[transition-state theory on r²SCAN+rVV10 (no better than guessing on published processes)] bare Cu(111) as against amorphous SiO2 with 4.1 × 10¹⁴ OH/cm², initial uptake of TiBr4 with no inhibitor, precursor pressure at the surface 10 Pa (remark: this method missed its lab check on sticking probabilities; first steps on ideal surfaces, not a film's selectivity; one patch of a glass that a learned potential made; the limits are for a further step that takes 1 s or no time; the reference surface relaxed to a lower form; the slab has a lower form; this approach missed its lab check on selectivity; uptake on Cu(111) is rough; uptake on SiO2 is rough): lower limit of the common logarithm of the Cu(111)-to-SiO2 uptake-rate ratio at 400 °C = 0.9, lower limit of the common logarithm of the Cu(111)-to-SiO2 uptake-rate ratio at 550 °C = -1.3, upper limit of log10 of the uptake rate on Cu(111) over that on SiO2 at 400 °C = 3.2, upper limit of log10 of the uptake rate on Cu(111) over that on SiO2 at 550 °C = 3.4